CuMnTe3 (P-1); DFT (r2SCAN); Cu 3d PDOS at E$_{F}$ (states/eV/Cu atom) 0.26; Mn 3d PDOS at E$_{F}$ (states/eV/Mn atom) 0.35; Te 5s PDOS at E$_{F}$ (states/eV/Te atom) 0.018; Te 5p PDOS at E$_{F}$ (states/eV/Te atom) 0.65